Calculated properties

Crystal; Case; Theory; Average Bi–host bond length for Bi in the second atomic layer [angstrom]; Mean Bi–host bond length at a layer-3 site between the dimer rows [angstrom]; Mean bond length of Bi to its host neighbors in the fourth layer, inter-row site [angstrom]; Mean bond length of Bi to its host neighbors in the fourth layer below a dimer row [angstrom]; Average bond length between a Bi atom in the sixth atomic layer and its host neighbors [angstrom]; Mean Bi–host bond length in the ninth atomic layer [angstrom]
adsorbate-free Ge(001)-(2×1) strained biaxially by −3.0% in the surface plane; neutral Bi atom on Ge's site, 1.20 nm² supercell; r2SCAN+rVV10; 2.74; 2.69; 2.69; 2.67; 2.67; 2.66